Computed values

r2SCAN meta-GGA predicts that RuC in P-6m2 has an E_form of 0.56 eV atom⁻¹. r2SCAN meta-GGA predicts that CoMoAs2 in #194 has a lattice parameter a of 3.443 Å, a unit-cell edge length c of 11.55 Å, a ρ of 8.537 g/cm³, a mean nearest-neighbour (NN) spacing of 2.408 Å and an average distance d_avg from Co to the 6 nearest atoms of 2.355 Å. HSE06 hybrid DFT gives Ca2CdZnSe4 in #25 a lattice parameter a of 4.372 Å, a unit-cell parameter b of 8.784 Å, a unit-cell edge length c of 6.355 Å, a ρ of 3.905 g/cm³, a mean nearest-neighbour (NN) spacing of 2.627 Å and an average distance d_avg from Se to the 4 nearest atoms of 2.712 Å. SevenNet-l3i5+D3(BJ) (machine-learned potential) predicts that Cd2Hg2SeTe3 in #156 (SL with (m, n) = (2, 2)) has an elastic stiffness coefficient c44 of 8.95 GPa, a frequency of the highest optical mode at Γ in the computed cell of 156.4 cm⁻¹, an isotropic Poisson ratio (VRH) of 0.385, a polycrystalline P-wave velocity of 2.788 km s⁻¹, an aggregate shear-wave velocity VS of 1.207 km s⁻¹ and a Debye temperature from elastic wave velocities of 125.9 K. r2SCAN meta-GGA gives TiFeIrAl in #216 a reciprocal of the direction-averaged inverse hole effective mass of 0.354 m_e. HSE06 hybrid DFT gives MgTaPtAu in #99 (SL with (m, n) = (3, 3)) (remark: doubtful: it includes the strain energy of another functional's geometry) an E_form of -0.55 eV atom⁻¹. r2SCAN meta-GGA predicts that TlRbLi2Se2 in #99 (remark: doubtful) has a reciprocal of the direction-averaged inverse hole effective mass of 0.588 m_e. HSE12 predicts that a nanosheet of PbAt2 (bilayer, parallel stacking, At over Pb) has an IP of 6.42 eV. HSE06 hybrid DFT predicts that HfZrAl in #38 (SL with (m, n) = (1, 1)) has an E_form of -0.28 eV atom⁻¹. r2SCAN meta-GGA gives Ti3Pd in Pm-3n an E_form of -0.35 eV atom⁻¹. DFT (PBEsol) predicts that LiCuAl2Se2S2 in #81 (SL with (m, n) = (2, 2)) has an E_form of -0.93 eV atom⁻¹. r²SCAN+rVV10 predicts that ReWTe4 in #187 (SL with (m, n) = (1, 1)) has an E_form of 0.04 eV atom⁻¹. HSE06 hybrid DFT predicts that fluorite-type PtAl2 in Fm-3m has a D(E) averaged from about 0.4 eV below to about 0.4 eV above EF of 0.337 states/eV per atom, a polycrystalline shear modulus in the Voigt-Reuss-Hill approximation of 41.51 GPa, an aggregate Young's modulus Y (VRH) of 113.3 GPa, an elastic stiffness coefficient c11 of 186.5 GPa, an elastic stiffness coefficient c12 of 116.8 GPa and an elastic stiffness coefficient c44 of 46.63 GPa. DFT (PBEsol) predicts that Li2AgAuP4 in #1 (SL with (m, n) = (1, 1)) has an E_form of -0.31 eV atom⁻¹. HSE06+D3 predicts that In2H2SeS in #2 (SL with (m, n) = (2, 2)) has a cell volume per atom of 23.9 Å³ per atom. DFT (PBEsol) gives TiCo2Pt in P4/mmm an E_form of -0.52 eV atom⁻¹.